First-principles data

Calculations on Mg3Rh4Ga (space group P4/mmm, no. 123) with r2SCAN yield a free-carrier plasma frequency of 6.20 eV, a Fermi-surface rms average of vF of 7.42 ×10⁵ m/s, a bulk resistivity × electron mean free path of 9.83 ×10⁻¹⁶ Ω m², a lowest plasma frequency ωp of 6.20 eV, an ωp,max of 6.21 eV and a resistivity × MFP along the best axis of 9.82 ×10⁻¹⁶ Ω m².
With r2SCAN, we obtain for ScNi4As2 (space group P42/mnm, no. 136) a free-carrier plasma frequency of 2.96 eV, a Fermi-surface rms average of vF of 2.79 ×10⁵ m/s, a bulk resistivity × electron mean free path of 17.0 ×10⁻¹⁶ Ω m², a lowest plasma frequency ωp of 2.45 eV, an ωp,max of 3.78 eV and a resistivity × MFP along the best axis of 10.7 ×10⁻¹⁶ Ω m².